formula  symmetry  system  functional  remark  result
Na3BP2  P21/c, monoclinic  sodium-site gadolinium, 4e site (0.24, 0.07, 0.98)  r²SCAN with HSE06 band edges  -  spectral width of the emission at T = 300 K (e⁻ capture, initial q = +2) 0.38 eV
ordered In0.25Al0.75As  P-43m, cubic  aluminum-site silicon  r²SCAN with HSE06 band edges  further charges may be stable  luminescence band width at 300 K for capture of a hole by the defect with charge -1 0.59 eV
beta-GeSe2  P21/c  Ge on Se's site, site 4e at 0.17 0.02 0.19  r²SCAN+rVV10 with HSE06 band edges  -  spectral width of the emission at T = 300 K (e⁻ capture, initial q = +2) 0.45 eV
zircon-type ScVO4  I41/amd  Si on V's site  r²SCAN with HSE06 band edges  further charges may be stable  spectral width of the emission at T = 300 K (e⁻ capture, initial q = 0) 0.65 eV
ordered InAs0.5P0.5  P-4m2, tetragonal  arsenic-on-indium antisite  r²SCAN+rVV10 with HSE06 band edges  further charges may be stable  spectral width of the emission at T = 300 K (e⁻ capture, initial q = +2) 0.26 eV
ZnAlON  Pmc21, orthorhombic  zinc-site nickel  r²SCAN with HSE06 band edges  further charges may be stable  spectral width of the emission at T = 300 K (e⁻ capture, initial q = +1) 0.52 eV
trigonal YOF  -  iron interstitial defect  r²SCAN with HSE06 band edges  further charges may be stable  spectral width of the emission at T = 300 K (e⁻ capture, initial q = +2) 0.62 eV
V2WO8  Cm, monoclinic  oxygen-site nitrogen, crystallographic site 2a located at 0.9, 0, 0.11  r²SCAN with HSE06 band edges  -  luminescence band width at 300 K for capture of a hole by the defect with charge -1 0.60 eV
BeGeP2  I-42d  P vacancy  r²SCAN with HSE06 band edges  -  spectral width of the emission at T = 300 K (e⁻ capture, initial q = +1) 0.27 eV
Ti2O(PO4)2  P-1, triclinic  titanium-site neodymium, Wyckoff position 2i (0.28, 0.77, 0.15)  r²SCAN with HSE06 band edges  further charges may be stable  spectral width of the emission at T = 300 K (e⁻ capture, initial q = 0) 0.83 eV
Ca4GeN4  P21/c  Al on Ge's site  r²SCAN with HSE06 band edges  -  spectral width of the emission at T = 300 K (e⁻ capture, initial q = 0) 0.50 eV
monoclinic Y2O3  C2/m, monoclinic  oxygen-site fluorine, Wyckoff position 4i (0.03, 0, 0.66)  r²SCAN with HSE06 band edges  -  luminescence band width at 300 K for capture of a hole by the defect with charge 0 0.59 eV